Computed values

compound & symmetry & system & functional & remark & result \\
\hline
CsNiF3 & R-3m & (10-11) surface, ending in half a plane of CsF over Cs & r²SCAN+U & - & moment within spheres of topmost atoms (Ni) 1.71 μB \\
(11-20) phenacite-type MoLi$_2$O$_4$ surface & - & top layer O, then 2 O, from the bulk band edges & r²SCAN & - & ionization energy 8.6 eV \\
orthorhombic GaCoMn$_2$ & Imm2, orthorhombic & $\mathrm{V_{Ga}}$ (q = 0) center, Ga-rich growth conditions & r²SCAN & ends as Co on Ga's site beside a vacancy of Co & unrelaxed formation energy 2.51 eV; change of net moment 2.5 μB \\
(210) cubic BeCd$_3$Te$_4$ surface & P-43m, cubic & top layer half a layer of Cd, then Te, Cd (out of CdBe) and Te, from the bulk band edges & HSE06 & - & ionization energy 5.3 eV \\
BiIrS & P213 & (210) surface, ending in Ir over Bi2S2, from the bulk band edges & r²SCAN & - & ionization energy 4.8 eV \\
(100) tetragonal Al$_2$MgTe$_4$ surface & I-4, tetragonal & top layer Te, then half a layer of Te and MgAl$_2$, from the bulk band edges & r²SCAN+rVV10 & - & electron affinity 3.9 eV \\
(001) monoclinic Tl$_2$Zn(SO$_4$)$_2$·6H$_2$O surface & P2$_1$/c, monoclinic & top layer H (out of OH$_2$), then half a layer of H, OH (out of OH$_2$), 2 O, H, Tl, O, SH, O, O, H, ZnO$_2$, H, O, O, SH, O, Tl, H, 2 O, OH$_2$, 2 H, OH$_2$ and 2 O & r²SCAN & - & surface energy 0.3 J/m2 \\
(010) Aurivillius-phase W$_2$Bi$_2$O$_9$ surface & Pbcn, orthorhombic & top layer 2 O, then 4 O & r²SCAN & - & tensile surface stress averaged over directions 0.4 N/m \\
post-titanite CaGe$_2$O$_5$ & - & Ca/Ge site exchange, charge: 0 & r²SCAN & - & energy to exchange two nearby atoms 4.62 eV \\
(310) tetragonal ZnCN$_2$ surface & I-42d, tetragonal & top layer Zn, then N, half a layer of C$_2$N$_4$, C, Zn, N and Zn, from the bulk band edges & r²SCAN & - & ionization energy 6.1 eV \\
rock salt LaP & - & $\mathrm{La_{i}}$ center, growth conditions most conducive to defect formation & r²SCAN+rVV10 with HSE06 band edges & further charges may be stable & formation energy with Fermi level in mid gap 1.33 eV \\
SrHf$_x$Zr$_{1-x}$O$_3$ (x = 0.75) & I4/mcm, tetragonal & random substitutional alloy & HSE06 & The cell didn't keep the structure that is given, since the atoms of one kind of site moved 0.34 Å together, so its values are those of a distorted form & computed band gap with spin-orbit coupling 5.52 eV; computed least direct gap 5.80 eV \\
CoPdTe4 & C2/m & - & r²SCAN+rVV10 & - & exfoliation energy 36.4 meV/Å²; exfoliation energy 162 meV/atom; exfoliation energy from a better stacking 36.7 meV/Å²; layer states at Fermi level 0.28 per eV per atom; layer work function 5.07 eV \\
orthorhombic Sb$_2$Se$_3$ & Pnma, orthorhombic & $\mathrm{F_{Se}}$ center, growth environment most conducive to this defect, lattice site 4c (0.37, 0.25, 0.55) & r²SCAN+rVV10 with HSE06 band edges & further charges may be stable & formation energy with Fermi level in mid gap 0.51 eV \\
Co2V2O5(SeO3)2 & P21/m & (10-2) surface, ending in 2 O (out of V2O2) over O, 2 V (out of V2O2), 4 O, Co2O, Se, O, O2Se, O2Se, O, Se, Co2O, 4 O and V2O2, from the bulk band edges & HSE06 & - & electron affinity 5.6 eV \\
CoC8O4F4·4H2O & P-1 & (1-10) surface, ending in H over OH, half a plane of O, H and F, from the bulk band edges & HSE06 & - & ionization energy 6.9 eV \\
tetragonal Li$_3$NaSiO$_4$ & I4$_1$/a, tetragonal & $\mathrm{Li_{Si}}$ center & r²SCAN with HSE06 band edges & - & emission width at 300 K (electron capture at charge 0) 0.82 eV \\
monoclinic InSiTe$_3$ & C2/m, monoclinic & $\mathrm{As_{Te}}$ center, Wyckoff site 8j, x = 0.24, y = 0.17, z = 0.74, optimal growth conditions for forming the defect & r²SCAN+rVV10 with HSE06 band edges & - & formation energy with Fermi level in mid gap 0.85 eV \\
tetragonal AlCd$_2$AgO$_4$ & I-42m, tetragonal & $\mathrm{Li_{Cd}}$ center, chemical potentials set by the host's decomposition products & r²SCAN with HSE06 band edges & further charges may be stable & formation energy with Fermi level at valence band top (charge 0) 1.59 eV; formation energy with Fermi level at valence band top (charge -1) 2.45 eV \\
BiS2 & C2/m & (001) surface, ending in S over Bi, S and S, from the bulk band edges & r²SCAN+rVV10 & - & ionization energy 5.2 eV \\
orthorhombic Al$_2$GeO$_4$F$_2$ & Pnma, orthorhombic & $\mathrm{F_{O}}$ center, growth environment most conducive to this defect, lattice site 4c (0.03, 0.25, 0.28) & r²SCAN with HSE06 band edges & - & formation energy with Fermi level in mid gap 0.89 eV \\
(100) tetragonal In$_5$CoY surface & P4/mmm, tetragonal & top layer half a layer of In, then YCoIn$_2$ & r²SCAN & - & work function 4.2 eV \\
V12CrSi3 & Pmmm & (100) surface, ending in 2 V over V4CrSi & r²SCAN & - & work function 3.6 eV \\
MnIr$_{1-x}$Pd$_x$ (x = 0.5) & P4/mmm, tetragonal & random substitutional alloy & r²SCAN & - & mean sizes of spin moments in atomic spheres (Mn) 3.85 μB \\